DFT results

Ir(Me-amd)(CO)$_2$-based thermal ALD of iridium on iridium (111) with CH$_3$CH(CH$_3$)OH as the second reactant (doses: 10 Pa for 2 s then 100 Pa for 10 s, with 5 s purges, Me-amd: N,N'-dimethylacetamidinate) was studied in a mean-field microkinetic model on rev-vdW-DF2 (worse than guessing on published processes) (remark: this model missed its lab check; the model has no sink for the precursor's carbon, so any that stays limits growth; no growth of Ir, with solid C favoured; that may be false, as this functional puts deposition too far uphill; not yet steady), where its net Ir loading per cycle at T = 200 °C equals 0.095 atoms/nm².